Simulation summary

Calculations on the (0001) surface of ilmenite-type ZnSnO3 (R-3) (9.4 Å film) with HSE06@PBE yield an ionization potential of 8.19 eV. Calculations on Sc2Si2O7 (P21/c, No. 14) with DFT-r2SCAN yield a mean distance from Si to its 4 nearest neighbours of 1.626 Å. With DFT-r2SCAN, we obtain for the (10-10) surface of TiNb2Mo4Al (R-3m) (5.2 Å film) a surface energy of 2.67 J/m2. With HSEsol, we obtain for the (100) surface of SrIrSi (P4/nmm) (10.2 Å film) a theoretical band gap of 0.00 eV. With DFT (LDA), we obtain for Br_Te in Pt2Se3Te (Pm, No. 6) (1 in 4) a density of states within about 0.4 eV of the Fermi level of 0.359 states/eV per atom. Calculations on Cl_Se in Sn3TiS6Se2 (R-3m, No. 166) (1 in 4) with DFT-PBEsol yield a theoretical widest gap near the Fermi level of 0.309 eV and a theoretical gap between filled and empty levels of 0.000 eV. With DFT-PBEsol, we obtain for PtCuAl (F-43m) a density of states within about 0.2 eV of the Fermi level of 0.358 states/eV per atom, a mean Fermi velocity of 8.667 10⁵ m/s, a shear modulus (Hill average) of 6.54 GPa, a Young's modulus (Hill average) of 19.34 GPa, an elastic constant C11 of 152.2 GPa and an elastic constant C12 of 138.1 GPa. With optB88-vdW, we obtain for a sheet of WMoS2Te2 (P2/m) (2 layers) a theoretical band gap of 1.00 eV. With DFT-HSE06, we obtain for Vac_Bi^× (8-fold site) in Bi4Ni4Zr2Hf (Fmm2, No. 42) (33-atom cell, from the pure elements) (remark: doubtful: it includes the strain energy of another functional's geometry) a formation energy of 4.80 eV. With optB86b-vdW, we obtain for Ga_Ge in Rh3ZrGe2 (P63/mmc, No. 194) (1 in 12) a density of states within about 0.4 eV of the Fermi level of 0.364 states/eV per atom. With DFT (LDA), we obtain for Ag2Cu3Pd2 (Cm, No. 8) a theoretical band gap of 0.00 eV. With DFT-PBEsol, we obtain for Vac_C^× (site 2 of 6) in TiSi2C3 (Cm, No. 8) (48-atom cell) a theoretical gap between filled and empty levels of 0.000 eV. Calculations on the (010) Ge6SiC surface (Cm, No. 8) (3.8 Å film) with DFT-r2SCAN yield a surface energy of 0.72 J/m2. Calculations on NbVO4 (P2/c, No. 13) with MACE-MPA-0 (machine-learned potential) yield a lowest optical phonon at the zone centre (negative if imaginary) of 111.4 cm⁻¹. Calculations on N_B in CaB12Sn (Fm-3m, No. 225) (1 in 48) with rev-vdW-DF2 yield a theoretical gap between filled and empty levels of 0.000 eV. Calculations on a neutral Mn-on-Ti antisite in Ti4MnSe8 (I-4m2) (26-atom cell, from the pure elements) with DFT-r2SCAN (remark: doubtful) yield a formation energy of 1.44 eV. Calculations on the (100) surface of In5P4As (I-4) (18.7 Å film) with DFT-HSE06 yield a theoretical band gap of 1.47 eV. Calculations on TlCdN3O6 (R3, No. 146) with r2SCANh yield a theoretical widest gap near the Fermi level of 3.463 eV and a theoretical gap between filled and empty levels of 3.463 eV. Calculations on Sb_In (6-fold site) in In3Se4 (R-3m, No. 166) (1 in 12) with rMS-RPBEl yield a density of states within about 0.4 eV of the Fermi level of 0.253 states/eV per atom. With DFT-r2SCAN, we obtain for Re_Ga in TlSe-type GaInTe2 (1 in 8) a substitution energy of 3.62 eV. With DFT-PBEsol, we obtain for the (010) Bi2Pb2RbCs surface (Imm2, No. 44) (7.0 Å film) a theoretical band gap of 0.52 eV. With DFT-HSE06, we obtain for the (101) MgCa4Sr surface (P4/mmm, No. 123) (11.6 Å film) a work function of 2.81 eV. Calculations on Ti3ZrB2 (Cm, No. 8) with DFT-PBEsol yield a density of states within about 0.4 eV of the Fermi level of 0.847 states/eV per atom, a shear modulus (Hill average) of 89.14 GPa, a Young's modulus (Hill average) of 223.0 GPa, a highest zone-centre vibration of the computed cell of 738.5 cm⁻¹, an energy of mixing from Zr2B and Ti2B in the C2/m structure of 42.88 meV/atom and a Poisson's ratio (Hill average) of 0.251. Calculations on the (101) surface of YZr4Ru5 (P4/mmm) (9.6 Å film) with HISS (remark: doubtful: it includes the strain energy of another functional's geometry) yield a surface energy of 2.67 J/m2.